r²SCAN run on tetragonal In2Hg2Sr in I4/mmm finished: phonon-limited resistivity at 300 K = 20.6 μΩ cm
r²SCAN run on orthorhombic Ti2ZrO in Cmmm finished: phonon-limited resistivity at 300 K = 28.0 μΩ cm
r²SCAN run on orthorhombic ZnY4S2 in Cmcm finished: phonon-limited resistivity at 300 K = 99.0 μΩ cm
r²SCAN run on Y3ZrN4 in C2/m finished: phonon-limited resistivity at 300 K = 17.4 μΩ cm
r²SCAN run on orthorhombic Sn2Cu4Tb3Ge2 in Immm finished: phonon-limited resistivity at 300 K = 20.6 μΩ cm
r²SCAN run on rock-salt titanium(IV) carbide in Fm-3m finished: phonon-limited resistivity at 300 K = 11.7 μΩ cm; vs experiment: resistivity 52 μΩ cm
r²SCAN run on NiAs-type SnCu finished: phonon-limited resistivity at 300 K = 5.9 μΩ cm
GGA-PBEsol run on orthorhombic NbZrB3 in Cmcm finished: phonon-limited resistivity at 300 K = 9.0 μΩ cm